With r2SCAN, we obtain for an O atom (bonded to 2 Ga and 2 Zn; 2.80 Å from the defect) at an O vacancy (charge 0; the missing O was bonded to 2 Ga and 1 Zn; nearest metals Ga at 1.4 Å, Ga at 1.6 Å, Zn at 1.7 Å, Ga at 3.1 Å and Ga at 3.5 Å) in a-InGaZnO (In:Ga:Zn = 1:1:4) (remark: not checked against measurements; a learned potential made the glass; with the core hole its sign may differ) an initial-state O 1s core-level binding energy shift relative to the O average in the defect-free film of 0.42 eV and a change in the atom's initial-state O 1s binding energy on introducing the defect of -0.03 eV.